- Sb2SSeTe (R3m): HSE03 computed Eg (direct) 0.910 eV
- Ge3Si (P63mc), (10-10) facet, H-capped slab of thickness 10.2 Å: WC computed Eg (direct) 0.885 eV